Q: What does PBE0-D3(BJ)//ωB97X-D3(BJ) give for an intermediate of the gas-phase ligand exchange Ru(acac)2(CO)2 + BH3 → RuH(acac)(CO)2 + BH2OC(CH3)(CHC(CH3)(O)) (singlet, with both the old and the new bonds; acac: acetylacetonate) (remark: not checked against measurements)?
A: The H_rel (298 K, separated reactants as zero) is -110.1 kJ/mol.

Q: What does PBE0-D3(BJ)//ωB97X-D3(BJ) give for the precursor complex for the gas-phase IrCl3 + SiCl2 → Ir(SiCl3)Cl2 insertion (triplet) (remark: not checked against measurements; strong spin-orbit coupling is left out)?
A: The H_rel (298 K, separated reactants as zero) is -219.8 kJ/mol.

Q: What does r2SCAN-D4//ωB97X-D3(BJ) give for the reactant complex of the gas-phase abstraction Si(CH3)3(N(CH3)2) + O → Si(CH3)3(N(CH2)(CH3)) + OH (triplet) (remark: not checked against measurements)?
A: The H_rel (298 K, separated reactants as zero) is -62.8 kJ/mol.

Task: estimate the r2SCAN-D4//ωB97X-D3(BJ) result for the reactant complex (RC) of the protolysis Al(C2H5)2(OH)(g) + H2O(g) → Al(C2H5)(OH)2(g) + C2H6(g) (singlet) (remark: not checked against measurements).
Answer: H_rel (298 K, separated reactants as zero) -75.8 kJ/mol

Task: estimate the ωB97M-V//ωB97X-D3(BJ) result for the precursor complex for the gas-phase SiH2Cl2 + GeH2 → GeH3SiHCl2 insertion (singlet) (remark: not checked against measurements).
Answer: H_rel (298 K, separated reactants as zero) -34.0 kJ/mol

Task: estimate the PBE0-D3(BJ)//ωB97X-D3(BJ) result for the association complex formed by Hf(CH3)I3 and Al(CH3)3 in the gas phase before they exchange ligands to yield Hf(CH3)2I2 and Al(CH3)2I (singlet) (remark: not checked against measurements).
Answer: H_rel (298 K, separated reactants as zero) -81.8 kJ/mol

Q: What does ωB97M-V//ωB97X-D3(BJ) give for an intermediate of the gas-phase protolysis Ru(CH2CHCH2)2(cod) + HI → Ru(CH2CHCH2)(cod)I + CH3CHCH2 (singlet, whose only reacting bonds are the old Ru-C and the new H-C; cod: 1,5-cyclooctadiene) (remark: not checked against measurements)?
A: The H_rel (298 K, separated reactants as zero) is 18.0 kJ/mol.

Task: estimate the r2SCAN-D4//ωB97X-D3(BJ) result for the product complex of the gas-phase ligand exchange MoO2(acac)2 + BH3 → MoH(O)2(acac) + BH2OC(CH3)(CHC(CH3)(O)) (singlet; acac: acetylacetonate) (remark: not checked against measurements).
Answer: H_rel (298 K, separated reactants as zero) -98.3 kJ/mol

Q: What does PW6B95-D3(BJ)//ωB97X-D3(BJ) give for the reactant complex of the gas-phase ligand exchange Ga(CH3)F2 + Al(CH3)3 → Ga(CH3)2F + Al(CH3)2F (singlet) (remark: not checked against measurements)?
A: The H_rel (298 K, separated reactants as zero) is -49.2 kJ/mol.

Q: What does PW6B95-D3(BJ)//ωB97X-D3(BJ) give for the product complex of the gas-phase ligand exchange MoO2(acac)2 + SiH2Cl2 → MoO2(acac)Cl + SiH2ClOC(CH3)(CHC(CH3)(O)) (singlet; acac: acetylacetonate) (remark: not checked against measurements)?
A: The H_rel (298 K, separated reactants as zero) is -42.1 kJ/mol.

Task: estimate the ωB97M-V//ωB97X-D3(BJ) result for the product complex of the vapor-phase ligand redistribution TaCl5 + In(CH3)3 → Ta(CH3)Cl4 + In(CH3)2Cl (singlet) (remark: not checked against measurements).
Answer: H_rel (298 K, separated reactants as zero) -120.7 kJ/mol

Q: What does r2SCAN-D4//ωB97X-D3(BJ) give for the product complex of the gas-phase ligand exchange Pt(CH3)2(cod) + BCl3 → Pt(CH3)(cod)Cl + BCl2CH3 (singlet; cod: 1,5-cyclooctadiene) (remark: not checked against measurements)?
A: The H_rel (298 K, separated reactants as zero) is -85.4 kJ/mol.

Q: What does r2SCAN-D4//ωB97X-D3(BJ) give for the reactant complex of the gas-phase ligand exchange SnCl2 + SiH3N(CH3)2 → Sn(N(CH3)2)Cl + SiH3Cl (singlet) (remark: not checked against measurements)?
A: The H_rel (298 K, separated reactants as zero) is -83.7 kJ/mol.

Q: What does PW6B95-D3(BJ)//ωB97X-D3(BJ) give for the reactant complex of the gas-phase abstraction RhH(PF3)4 + Cl → Rh(PF3)4 + HCl (doublet) (remark: not checked against measurements)?
A: The H_rel (298 K, separated reactants as zero) is -129.1 kJ/mol.

Task: estimate the PW6B95-D3(BJ)//ωB97X-D3(BJ) result for the association complex formed by GaH(C2H5)2 and BH3 in the gas phase before they exchange ligands to yield GaH2(C2H5) and BH2CH2CH3 (singlet) (remark: not checked against measurements).
Answer: H_rel (298 K, separated reactants as zero) -158.3 kJ/mol

Q: What does r2SCAN-D4//ωB97X-D3(BJ) give for the reactant complex of the gas-phase silylation Ru(Me-amd)2(CO)2 + SiH2Cl2 → Ru(Me-amd)(SiHCl2)(CO)2 + HMe-amd (singlet; HMe-amd: N,N'-dimethylacetamidine, Me-amd: N,N'-dimethylacetamidinate) (remark: not checked against measurements)?
A: The H_rel (298 K, separated reactants as zero) is -12.0 kJ/mol.